According to PET-MAD-S 1.6 (machine-learned potential), ordered MgSe₀.₂₅S₀.₂₅Te₀.₅ (space group P1, No. 1) has a shear modulus (Hill average) of 16.19 GPa, a Young's modulus (Hill average) of 43.15 GPa, a highest zone-centre vibration of the computed cell of 324.4 cm⁻¹, an energy relative to the I-4 order of 14.47 meV/atom, a Poisson's ratio (Hill average) of 0.333 and a longitudinal speed of sound in a polycrystal of 4.392 km/s.

According to PET-OMat-S (machine-learned potential), Ga₂B₅As₂Sb₅ (space group R3m, No. 160) has a shear modulus (Hill average) of 39.86 GPa, a Young's modulus (Hill average) of 102.5 GPa, an elastic constant C11 of 131.5 GPa, an elastic constant C12 of 37.00 GPa, an elastic constant C13 of 61.20 GPa and an elastic constant C33 of 144.5 GPa.

At the SevenNet-0 (machine-learned potential) level, PbBiPO₆ (space group P312, No. 149) (at the lattice parameters of BaBiPO₆) shows a shear modulus (Hill average) of 25.61 GPa, a Young's modulus (Hill average) of 68.31 GPa, an elastic constant C11 of 152.7 GPa, an elastic constant C12 of 90.34 GPa, an elastic constant C13 of 25.58 GPa and an elastic constant C33 of 85.08 GPa.

At the MACE-MPA-0 (machine-learned potential) level, ordered In₀.₈Al₀.₂P₀.₆Sb₀.₄ (space group Imm2, No. 44) shows a shear modulus (Hill average) of 23.63 GPa, a Young's modulus (Hill average) of 62.41 GPa, a Poisson's ratio (Hill average) of 0.321, a Vickers hardness (empirical estimate) of 3.568 GPa, a longitudinal speed of sound in a polycrystal of 4.336 km/s and a transverse speed of sound in a polycrystal of 2.229 km/s.

According to r²SCAN, BaSrPCl (space group R3m, No. 160) has a shear modulus (Hill average) of 18.64 GPa, a Young's modulus (Hill average) of 46.77 GPa, an elastic constant C11 of 62.86 GPa, an elastic constant C12 of 20.15 GPa and an elastic constant C13 of 20.28 GPa.

At the PET-MAD-S 1.6 (machine-learned potential) level, AuCuIn₂Bi₄ (space group P3m1, No. 156) shows a shear modulus (Hill average) of 14.57 GPa, a Young's modulus (Hill average) of 40.41 GPa, an elastic constant C11 of 78.35 GPa, an elastic constant C12 of 51.58 GPa, an elastic constant C13 of 50.56 GPa and an elastic constant C33 of 73.80 GPa.

According to PBEsol, Ba₂CaO₃ (space group P3̄m1, No. 164) has a shear modulus (Hill average) of 42.34 GPa, a Young's modulus (Hill average) of 109.0 GPa, an elastic constant C11 of 131.3 GPa, an elastic constant C12 of 59.27 GPa and an elastic constant C13 of 58.52 GPa.

At the PET-OMat-S (machine-learned potential) level, ordered TaW₀.₈Mo₀.₂ (space group P4/mmm, No. 123) shows a shear modulus (Hill average) of 64.82 GPa, a Young's modulus (Hill average) of 178.0 GPa, an elastic constant C11 of 340.1 GPa, an elastic constant C12 of 180.7 GPa, an elastic constant C13 of 180.4 GPa and an elastic constant C33 of 339.3 GPa.